We ran HSE06-D3(BJ)//r2SCAN+rVV10 with a ωB97M-V cluster correction on the reaction SiH3(g) + H* → SiH4(g) (abstraction by a radical) at a surface Si atom on H-covered Si(111) (1.15 nm² cell) (remark: not checked against measurements) and found that its E(pre-reaction complex) − E(surface) − E(gas-phase reactant) is -0.18 eV, its final-state energy with the by-product desorbed, referenced to the isolated reactants is -0.58 eV, its energy of the adsorbed products relative to the separated reactants, prior to desorption is -0.77 eV and its desorption energy of the gas-phase product is 0.19 eV.
When the ligand transfer O* + TiF4 → O-TiF3* + F*, which hands F to a top Si atom (originally bonded to 4 O) on a-SiO2 with 1.4 free OH/nm² (1.45 nm² cell) is calculated with ωB97M-V//r2SCAN+rVV10 (remark: not checked against measurements; one patch of a glass that a learned potential made; the site is in a strained three-membered ring; the surface is metastable, as it has a lower form), the E_ads of the reactant prior to reaction (more negative = stronger binding) is -0.94 eV and the energy change from the separated reactants to the product is -1.97 eV.